CHGNet 0.3.0 (machine-learned potential) gives inverse Heusler Mn2CoGe [F-43m] (+0.5% uniaxial strain along [001]) an energy relative to the unstrained cell of 0.004 meV/atom and a uniaxial stress, positive in tension of 0.053 GPa.
EAM (force field) predicts that B2 NiAl [Pm-3m] (-2% uniaxial strain along [111]) has an energy relative to the unstrained cell of 4.453 meV/atom and a uniaxial stress, positive in tension of -6.459 GPa.
PBEsol gives MgZn3O4 [P3m1] (-3% uniaxial strain along [0001]) an energy relative to the unstrained cell of 4.107 meV/atom and a uniaxial stress, positive in tension of -3.295 GPa.
PET-OMat-S (machine-learned potential) predicts that orthorhombic CuInSTe [I2$_{1}$2$_{1}$2$_{1}$] (+1.2% shear deformation between [100] and [010]) has an energy relative to the unstrained cell of 0.366 meV/atom and a shear stress of 0.371 GPa.
SevenNet-l3i5 (machine-learned potential) gives Zr3HfO8 [Pmm2] (+0.75% uniaxial strain along [100]) an energy relative to the unstrained cell of 0.387 meV/atom and a uniaxial stress, positive in tension of 1.404 GPa.
LDA gives an ultrathin sheet of CdZnCl$_{4}$ (biaxial in-plane strain ε = +3.6%) an energy relative to the unstrained cell of 15.65 meV/atom and a mean in-plane stress, positive in tension of 1.700 N/m.
SevenNet-0+D3(BJ) (machine-learned potential) predicts that HfTi3O8 [P2/m] (-1% biaxial strain in the (100) plane) has an energy relative to the unstrained cell of 1.810 meV/atom and a mean in-plane stress, positive in tension of -2.634 GPa.
PBEsol gives In4PAs3 [R3m] (-2.4% uniaxial strain along [11-20]) an energy relative to the unstrained cell of 3.876 meV/atom and a uniaxial stress, positive in tension of -1.897 GPa.
PET-OMat-S (machine-learned potential) predicts that hexagonal CaAuAs [P6$_{3}$/mmc] (+2% (10$\bar{1}$0) biaxial strain, out-of-plane dimension fixed) has an energy relative to the unstrained cell of 7.227 meV/atom and a mean in-plane stress, positive in tension of 2.368 GPa.
PET-MAD-S 1.6 (machine-learned potential) gives mullite-type Bi$_{2}$Al$_{4}$O$_{9}$ (under biaxial strain of -1% in the (001) plane) an energy relative to the unstrained cell of 1.928 meV/atom and a mean in-plane stress, positive in tension of -2.597 GPa.
r2SCAN gives LaScB2O6 [R-3] (-1.5% uniaxial strain along [11-20]) an energy relative to the unstrained cell of 1.376 meV/atom and a uniaxial stress, positive in tension of -2.302 GPa.
SevenNet-0+D3(BJ) (machine-learned potential) predicts that trigonal LiBaGaF$_{6}$ [P$\bar{3}$1c] (uniaxially strained by +0.5% along [0001]) has an energy relative to the unstrained cell of 0.064 meV/atom and a uniaxial stress, positive in tension of 0.274 GPa.